* Bi4Se3 in R-3m: DFT-r2SCAN elastic constant C44 16.16 GPa, Poisson's ratio (Hill average) 0.276, longitudinal speed of sound in a polycrystal 2.490 km/s, transverse speed of sound in a polycrystal 1.385 km/s, elastic Debye temperature 145.1 K
* MgZnO2 in Pmmn, +3.6% uniaxial strain along [001]: DFT-r2SCAN hole mass (harmonic mean over directions) 1.345 m_e, energy relative to the unstrained cell 9.316 meV/atom, uniaxial stress, positive in tension 8.557 GPa
* yttrium zinc gallium oxide YZnGaO4 in R3m, (10-10) in-plane biaxial strain of -1.6%: DFT-PBEsol theoretical smallest direct gap 2.539 eV
* TiAgSi2 in P4/nmm: DFT-PBE density of states within about 0.2 eV of the Fermi level 0.445 states/eV per atom